Q: What does rev-vdW-DF2 give for GaTl2Zr in Fmmm, no. 69?
A: The N(E) within ~0.4 eV of E_F is 0.379 states/eV per atom.

Q: What does PBEsol give for the point defect B(N) (next to 3 Mo and 3 V) in Mo5V3N8 in P-3m1, no. 164 (1 in every 16 substituted)?
A: The N(E) within ~0.4 eV of E_F is 0.451 states/eV per atom.

Q: What does vdW-DF2 give for Mn4Co6SiGe in Amm2?
A: The N(E) within ~0.4 eV of E_F is 0.581 states/eV per atom, the spin polarization near the Fermi level is 68.25 % and the largest atomic spin magnetic moment is 3.055 μB.

Q: What does LDA give for NiCoY2B2N2 in P-4m2, no. 115?
A: The N(E) within ~0.4 eV of E_F is 0.315 states/eV per atom.

Q: What does PBEsol give for the point defect Hf(Ba) (site 2 of 3) in Ti4LaBa3O12 in P4/mmm, no. 123 (1 in every 6 substituted)?
A: The N(E) within ~0.4 eV of E_F is 0.328 states/eV per atom.

Q: What does HSE06 give for Hf3Pd4 in R-3?
A: The N(E) within ~0.4 eV of E_F is 0.440 states/eV per atom.

Q: What does PBEsol give for the point defect Va(Sr)⁰ (8-fold site) in In2Sr8P in P-1, no. 2 (33-atom supercell)?
A: The N(E) within ~0.4 eV of E_F is 0.930 states/eV per atom.

Task: estimate the HSEsol result for the point defect Va(La)⁰ in Ga3La in P63/mmc, no. 194 (24-atom supercell).
Answer: N(E) within ~0.4 eV of E_F 0.344 states/eV per atom

Q: What does r2SCAN give for the point defect Cu(i)⁰ in Zn2Cu2La in I4/mmm, no. 139 (25-atom supercell)?
A: The N(E) within ~0.4 eV of E_F is 0.559 states/eV per atom.

Task: estimate the r2SCAN+rVV10 result for Pb2FeLiO6 in R3, no. 146 (remark: doubtful: the cells may be in different spin or electronic states, so their differences needn't come from the stated change).
Answer: N(E) within ~0.4 eV of E_F 0.117 states/eV per atom, spin polarization near the Fermi level 98.26 % and largest atomic spin magnetic moment 3.971 μB

Q: What does SOGGA give for the point defect Y(Sr) in ordered SrPd2In1.5Ga0.5 in P-4m2, no. 115 (1 in every 8 substituted)?
A: The N(E) within ~0.4 eV of E_F is 0.510 states/eV per atom.

Q: What does r2SCAN+D3(BJ) give for the point defect B(Te) (3-fold site) in In3Te4 in R-3m, no. 166 (1 in every 16 substituted) (remark: doubtful)?
A: The N(E) within ~0.4 eV of E_F is 0.211 states/eV per atom.

Q: What does HSE06 give for the point defect Pb(Pt) (8-fold site) in Pt2Te in C2/m, no. 12 (1 in every 24 substituted)?
A: The N(E) within ~0.4 eV of E_F is 0.360 states/eV per atom.

Q: What does r2SCAN give for InTiHf2C in P4/mmm, no. 123?
A: The N(E) within ~0.4 eV of E_F is 0.625 states/eV per atom.

Q: What does HSE06 give for the point defect Va(Ir)⁰ in Ir3MnLa2 in R-3m, no. 166 (24-atom supercell)?
A: The N(E) within ~0.4 eV of E_F is 0.497 states/eV per atom, the spin polarization near the Fermi level is -4.76 %, the total spin magnetic moment of the cell is 16.45 μB and the largest atomic spin magnetic moment is 4.194 μB.

Q: What does HSE06 give for the point defect Ta(Zr) (14-fold site) in AlZr3N in Cmcm, no. 63 (1 in every 18 substituted)?
A: The N(E) within ~0.4 eV of E_F is 0.412 states/eV per atom.